Computed values

We ran PBEsol ΔSCF on r²SCAN+rVV10 geometries on a surface Zr atom (bonded to 6 O, and to N of the adsorbate; 1.5 Å below the adsorbate-free surface's top heavy atom) beside intact adsorbed SiH2(NEt2)2 on hydroxyl-covered monoclinic ZrO$_2$($\bar{1}$11) with a bridging OH density of 4.5 × 10¹⁴ cm⁻² (adsorbate coverage of 0.75 per nm²) (remark: its lab check passed, but had no case like this; its calibration, in a metal, may not carry over; a bond of the surface opens; less sure for a transition metal in a compound) and found that its E$_B$(Zr 3d5/2) (adsorbate-free surface E$_{vac}$ = 0, calibrated to one experimental line) is 185.60 eV.